Crystal; Symmetry; Functional; Computed band gap [eV]
CuHgF4; I4/mcm; HSE; 3.78
KReH2Cl8; P-1; r2SCAN+rVV10; 0.26